Computed values

Q: What does PBE give for the (001) surface of Co in Fd-3m (6.0 Å film)?
A: The spin polarization near the Fermi level is -72.34 % and the largest on-site spin moment is 1.896 μ_B.

Task: estimate the LDA result for an isolated sheet of ordered SnTe0.25S0.25Se0.5 (remark: doubtful: the cell and its end members may not have kept one structure).
Answer: ΔE_mix vs. isostructural 2D Sn2SSe and 2D Sn2TeSe 20.45 meV/atom

Q: What does MACE-MPA-0 (machine-learned potential) give for ordered NaTa0.5Nb0.5O3 in P4mm?
A: The elastic stiffness coefficient c44 is 45.24 GPa, the largest normal-mode wavenumber at the simulation cell's Brillouin-zone center is 891.2 1/cm, the ν_VRH is 0.294, the longitudinal wave speed c_L in a polycrystal is 6.405 km s⁻¹, the speed of sound (shear waves, polycrystal) is 3.460 km s⁻¹ and the θ_D^el is 490.2 K.

Task: estimate the PBE result for GeHf2N4 in P2_1/m (remark: doubtful: it includes the strain energy of another functional's geometry).
Answer: formation energy per atom -0.97 eV atom⁻¹